SrBaS$_{2}$O$_{8}$ [P$\bar{3}$m1], Te substituting for S, 1-in-6 replacement
functional: HSE06 hybrid DFT
calculated maximum gap around the Fermi energy: 5.401 eV
calculated HOMO-LUMO energy gap ΔE$_{HL}$: 5.401 eV

VTi$_{2}$Si$_{2}$Ge [Cmmm], (0 1 0) surface plane, slab thickness = 12.8 Å
functional: DFT-LDA
N(E) within ~0.2 eV of E$_{F}$: 0.667 states/eV per atom

YK$_{2}$SbS$_{4}$ [P2/m], neutral Cu interstitial, 32 atoms per supercell
functional: HSE06 hybrid DFT
calculated HOMO-LUMO energy gap ΔE$_{HL}$: 0.937 eV
M$_{tot}$ per cell: 1 Bohr magnetons
highest spin magnetic moment among all atomic sites: 0.219 Bohr magnetons

PdAu2In [I-4m2]
functional: PET-OMAD-S (machine-learned potential)
formation energy: -0.29 eV atom⁻¹

InSb, (110) film, about 8 Å thick, with As for the outermost Sb
functional: SCAN+rVV10
N(E) within ~0.2 eV of E$_{F}$: 0.967 states/eV per atom

W$_{5}$MoSrS$_{8}$ [P1]
functional: r2SCAN meta-GGA
remark: doubtful: the cells may differ in a second way, such as a distortion that only some of them made, so their differences needn't come from the stated change
mean atomic volume: 19.4 A^3/atom

Ga$_{10}$InAlP$_{8}$As$_{4}$ [Cm]
functional: DFT (PBEsol)
mean bond length at the In site for 4-fold coordination: 2.503 Å
mean bond length at the Al site for 4-fold coordination: 2.364 Å

Cu$_{2}$MgP$_{2}$O$_{8}$ [P1], As substituting for P (site 2 of 2), 1-in-8 replacement
functional: B3LYP
remark: doubtful
calculated maximum gap around the Fermi energy: 3.538 eV

Zn$_{2}$AgBa [R3m], (11$\bar{2}$0) surface plane, slab thickness = 4.5 Å
functional: HSE06 hybrid DFT
WF: 2.73 eV

WCaO$_{4}$ [I4$_{1}$/a], Sr substituting for Ca, Sr doping level: 25%
functional: DFT-LDA
calculated maximum gap around the Fermi energy: 4.086 eV
calculated HOMO-LUMO energy gap ΔE$_{HL}$: 4.086 eV

NbO [Pm$\bar{3}$m], Sc substituting for Nb, 1-in-12 replacement
functional: DFT (PBEsol)
energy of substitution: -1.51 eV

AlIn$_{5}$N$_{4}$As$_{2}$ [P3m1], Pb substituting for In (site 1 of 5), 1-in-15 replacement
functional: HSE06 hybrid DFT
remark: doubtful: it includes the strain energy of another functional's geometry
energy of substitution: 1.00 eV